{"compound": "TaSnS2", "space_group": "P63/mmc", "system": "neutral C interstitial, 32-atom cell", "method": "GGA-PBE", "density of states within about 0.4 eV of the Fermi energy [states/eV per atom]": 0.368}
{"compound": "WHfS4", "space_group": "P-6m2", "method": "r2SCAN+D3(BJ)", "remark": "doubtful", "density of states within about 0.4 eV of the Fermi energy [states/eV per atom]": 0.131}
{"compound": "CuRh2N2Cl2", "space_group": "R3m", "system": "neutral Rh-on-Cu antisite (RhCu) (3-fold site), supercell of 28 atoms", "method": "GGA-PBEsol", "density of states within about 0.4 eV of the Fermi energy [states/eV per atom]": 0.467}
{"compound": "D03 Cu3Al", "system": "substitutional Pt on the Cu site (PtCu) (next to 4 Al and 4 Cu), substitution level 1/24", "method": "GGA-PBE", "remark": "doubtful: the k-mesh, or the interpolation on it, may be too coarse", "density of states within about 0.4 eV of the Fermi energy [states/eV per atom]": 0.263}
{"compound": "VFeCoSi", "space_group": "F-43m", "system": "neutral Co-on-Fe antisite, 32-atom cell", "method": "GGA-PBEsol", "density of states within about 0.4 eV of the Fermi energy [states/eV per atom]": 0.697, "spin polarization ratio near the Fermi energy [%]": 54.18, "total spin magnetic moment of the cell [Bohr magnetons]": 16.37, "largest local magnetic moment (spin contribution) [Bohr magnetons]": 1.083}
{"compound": "TiTaAl6", "space_group": "Cmmm", "method": "GGA-PBEsol", "density of states within about 0.4 eV of the Fermi energy [states/eV per atom]": 0.319}
{"compound": "TaMoS3Te", "space_group": "P3m1", "method": "RPBE", "remark": "doubtful", "density of states within about 0.4 eV of the Fermi energy [states/eV per atom]": 0.373}
{"compound": "C14 SrMg2", "system": "substitutional Ca on the Sr site (CaSr), substitution level 1/12", "method": "GGA-PBE", "density of states within about 0.4 eV of the Fermi energy [states/eV per atom]": 0.714}
{"compound": "CrMoN2", "space_group": "P3m1", "method": "r2SCAN meta-GGA", "density of states within about 0.4 eV of the Fermi energy [states/eV per atom]": 0.536}
{"compound": "Pt2Co3Ni3", "space_group": "C2/m", "method": "optB86b-vdW", "density of states within about 0.4 eV of the Fermi energy [states/eV per atom]": 1.287, "spin polarization ratio near the Fermi energy [%]": -63.60, "largest local magnetic moment (spin contribution) [Bohr magnetons]": 1.686}
{"compound": "Pt6GaSn", "space_group": "P4/mmm", "method": "GGA-PBE", "density of states within about 0.4 eV of the Fermi energy [states/eV per atom]": 0.454}
{"compound": "rock-salt zirconium nitride", "system": "substitutional O on the N site (ON), substitution level 1/16", "method": "DFT-LDA", "density of states within about 0.4 eV of the Fermi energy [states/eV per atom]": 0.313}
{"compound": "Fe8CN", "space_group": "Fm-3m", "method": "GGA-PBE", "density of states within about 0.4 eV of the Fermi energy [states/eV per atom]": 1.077, "spin polarization ratio near the Fermi energy [%]": -38.85, "largest local magnetic moment (spin contribution) [Bohr magnetons]": 2.990}
{"compound": "TiTa2NbC4", "space_group": "P-1", "method": "PW91", "density of states within about 0.4 eV of the Fermi energy [states/eV per atom]": 0.329}
{"compound": "ordered Hf0.5Ti0.5W2", "space_group": "F-43m", "system": "neutral Hf-on-W antisite (HfW), supercell of 24 atoms", "method": "GGA-PBE", "density of states within about 0.4 eV of the Fermi energy [states/eV per atom]": 0.557}
{"compound": "TaTi3Si4", "space_group": "Pmmm", "method": "DFT-LDA", "density of states within about 0.4 eV of the Fermi energy [states/eV per atom]": 0.585}